{"compound": "oxygen vacancy with incorporated nitrogen near the interface between amorphous Al2O3 and the amorphous InGaZnO4 beneath it", "system": "2.0 Å from interface 1 on the amorphous Al2O3 side", "method": "DFT-HSE06", "remark": "one site in one model; the defect moves or rebonds away from this site; this method missed its lab check", "isotropic 14N hyperfine parameter at the most spin-polarized atom in charge state +4 [MHz]": 51.2}